First-principles data

Calculations on ScRu2Si (Cmcm) with r2SCAN yield a mean Bader charge (Sc) of 1.57 e, a mean Bader charge (Ru) of -1.00 e and a mean Bader charge (Si) of 0.42 e.